Calculated properties

When the cubic CuGaGe(110) surface in F-43m (film 10.2 angstroms in thickness) is calculated with LDA, the vacuum work function is 4.69 eV. When a (001) film of Ir2NiGe4 (about 11 Å thick (on the ordered crystal's own axes)) is calculated with optB88-vdW, the vacuum work function is 4.88 eV. When a (10-10) film of Cu2Al (~11 Å slab cut parallel to the {211} planes of the cubic parent structure) is calculated with r²SCAN, the vacuum work function is 4.53 eV. When the orthorhombic WAg(100) surface in Cmme (film 6.3 angstroms in thickness) is calculated with HSE, the vacuum work function is 4.02 eV. We ran HSE on a sheet of Hf3ZrTiSe9Cl (well-separated dopants) and found that its vacuum work function is 4.80 eV. When the tetragonal YPt2Cu(100) surface in I4/mmm (film 10.2 angstroms in thickness) is calculated with HSE03, the vacuum work function is 3.65 eV. When the (100) surface of WTiSiGe3 in C2 (4.2 Å film) is calculated with MGGAC, the vacuum work function is 4.85 eV. We ran PBEsol+SOC on a (001) film of yttrium monosulfide (YS) (with a thickness of about 11 Å) and found that its vacuum work function is 2.46 eV. We ran GGA-PBEsol on the (11-20) surface of LaPt2PdSi2 in P-3m1 (10.5 Å film) and found that its vacuum work function is 4.32 eV. We ran GGA-PBEsol on the monoclinic Pd5Ag7(100) surface in C2/m (film 6.4 angstroms in thickness) and found that its vacuum work function is 4.96 eV. When the rhombohedral TaNi3(0001) surface in R-3m (film 19.2 angstroms in thickness) is calculated with HSE, the vacuum work function is 5.03 eV. When the orthorhombic YSc2Cu(110) surface in Cmcm (film 4.2 angstroms in thickness) is calculated with GGA-PBEsol, the vacuum work function is 3.11 eV. We ran GGA-PBEsol on the hexagonal MnCoGe(10-10) surface in P-62m (film 15.8 angstroms in thickness) and found that its vacuum work function is 4.41 eV. We ran HSE on the rhombohedral Mo2GaC(11-20) surface in R3m (film 6.0 angstroms in thickness) and found that its vacuum work function is 3.85 eV. We ran r2SCAN+SOC on the (110) surface of TiTa2Nb2 in C2/m (8.7 Å film) and found that its vacuum work function is 3.96 eV. We ran r²SCAN on the (11-20) facet of hexagonal titanium monoselenide (TiSe) in P-6m2 (film 8.4 angstroms in thickness) and found that its vacuum work function is 3.87 eV.